* Cs₅SbS₄F₂ in Amm2, Sb-121 Mossbauer data: r²SCAN+rVV10 isomer shift against InSb (Sb) 3.03 mm/s, quadrupole coupling (Sb) 0.55 mm/s, field gradient Vzz (Sb) 1.26 ×10²¹ V/m², field gradient's asymmetry (Sb) 0.98
* K₂SbCl₃F₂ in P2₁2₁2₁, Sb-121 Mossbauer data: r²SCAN isomer shift against InSb (Sb) -7.19 mm/s, quadrupole coupling (Sb) 9.89 mm/s, field gradient Vzz (Sb) -22.6 ×10²¹ V/m², field gradient's asymmetry (Sb) 0.17
* Rb₂SbBr₆ in Fm3̄m, Sb-121 Mossbauer data: r²SCAN+rVV10 isomer shift against InSb (Sb) -4.24 mm/s, quadrupole coupling (Sb) 0.00 mm/s
* AuGeSb in C2, Sb-121 Mossbauer data: r²SCAN+rVV10 isomer shift against InSb (Sb) -0.47 mm/s, quadrupole coupling (Sb) -4.64 mm/s, field gradient Vzz (Sb) 10.6 ×10²¹ V/m², field gradient's asymmetry (Sb) 0.31
* FeSbO₂F₂ in C2/c, Sb-121 Mossbauer data: r²SCAN isomer shift against InSb (Sb) -4.41 mm/s, quadrupole coupling (Sb) 15.77 mm/s, field gradient Vzz (Sb) -36.0 ×10²¹ V/m², field gradient's asymmetry (Sb) 0.33
* TiPd5Sb in P4/mmm, 121Sb Mössbauer spectrum: r²SCAN isomer shift against InSb (Sb) 1.01 mm/s, quadrupole coupling (Sb) 0.58 mm/s, field gradient Vzz (Sb) -1.32 ×10²¹ V/m², field gradient's asymmetry (Sb) 0.00
* Au₄GaBi₂Sb in P2/m, Sb-121 Mossbauer data: r²SCAN isomer shift against InSb (Sb) -1.49 mm/s, quadrupole coupling (Sb) -2.50 mm/s, field gradient Vzz (Sb) 5.71 ×10²¹ V/m², field gradient's asymmetry (Sb) 0.48
* VSbTe₄ in C2/m, Sb-121 Mossbauer data: r²SCAN+rVV10 isomer shift against InSb (Sb) -2.59 mm/s, quadrupole coupling (Sb) -1.87 mm/s, field gradient Vzz (Sb) 4.26 ×10²¹ V/m², field gradient's asymmetry (Sb) 0.61
* Cs2SrEuSb2 in P-4m2, 121Sb Mössbauer spectrum: r²SCAN+rVV10 isomer shift against InSb (Sb) 1.18 mm/s, quadrupole coupling (Sb) -1.79 mm/s, field gradient Vzz (Sb) 4.08 ×10²¹ V/m², field gradient's asymmetry (Sb) 0.15
* CuSbOS in P4/nmm, 121Sb Mössbauer spectrum: r²SCAN isomer shift against InSb (Sb) -8.54 mm/s, quadrupole coupling (Sb) 3.51 mm/s, field gradient Vzz (Sb) -8.00 ×10²¹ V/m², field gradient's asymmetry (Sb) 0.00
* Ti₄C₂SbTe in P6̄m2, Sb-121 Mossbauer data: r²SCAN isomer shift against InSb (Sb) -0.11 mm/s, quadrupole coupling (Sb) 11.64 mm/s, field gradient Vzz (Sb) -26.6 ×10²¹ V/m², field gradient's asymmetry (Sb) 0.00
* CoSnSb in Pmn2₁, Sb-121 Mossbauer data: r²SCAN isomer shift against InSb (Sb) -0.51 mm/s, quadrupole coupling (Sb) 8.81 mm/s, field gradient Vzz (Sb) -20.1 ×10²¹ V/m²
* Pd5PtSb2 in Pbam, 121Sb Mössbauer spectrum: r²SCAN isomer shift against InSb (Sb) 0.70 mm/s, quadrupole coupling (Sb) -0.35 mm/s, field gradient Vzz (Sb) 0.79 ×10²¹ V/m², field gradient's asymmetry (Sb) 0.18
* Sr₂SnSbS₅ in Cmc2₁, Sb-121 Mossbauer data: r²SCAN+rVV10 isomer shift against InSb (Sb) -7.19 mm/s, quadrupole coupling (Sb) -7.57 mm/s, field gradient Vzz (Sb) 17.3 ×10²¹ V/m², field gradient's asymmetry (Sb) 0.55
* CaMg2Sb2 in P-3m1, 121Sb Mössbauer spectrum: r²SCAN+rVV10 isomer shift against InSb (Sb) 1.61 mm/s, quadrupole coupling (Sb) -0.48 mm/s, field gradient Vzz (Sb) 1.09 ×10²¹ V/m², field gradient's asymmetry (Sb) 0.00
* SbOF₃ in Cmcm, Sb-121 Mossbauer data: r²SCAN+rVV10 isomer shift against InSb (Sb) 9.90 mm/s, quadrupole coupling (Sb) 4.73 mm/s, field gradient Vzz (Sb) -10.8 ×10²¹ V/m², field gradient's asymmetry (Sb) 0.74